Task: estimate the r2SCAN result for BaAl₂GeS₆ in No. 1.
Answer: C45 3.4 GPa, C46 1.6 GPa and C56 3.6 GPa